Q: What does HSE06+D3 give for Cd5(SH)S4Cl in Pm?
A: The calculated band gap is 2.5 eV.

Q: What does hybrid DFT (HSE06) give for CsPbF3 in R-3?
A: The calculated band gap is 5.5 eV.

Q: What does DFT (r2SCAN) give for Ca2Ni9Zn8 in R-3m?
A: The calculated band gap is 0.0 eV.

Task: estimate the hybrid DFT (HSE06) result for La3In2Ga3O12 in Ia-3d.
Answer: calculated band gap 4.5 eV

Task: estimate the hybrid DFT (HSE06) result for LaBiW2O9 in P2_1/c.
Answer: calculated band gap 3.1 eV

Task: estimate the hybrid DFT (HSE06) result for MgIn10SnTe12Se6 in P1.
Answer: calculated band gap 1.3 eV

Q: What does hybrid DFT (HSE06) give for Cs2TiP4O13 in P-1?
A: The calculated band gap is 4.5 eV.

Q: What does hybrid DFT (HSE06) give for CaLuGaO4 in Pnma?
A: The calculated band gap is 5.2 eV.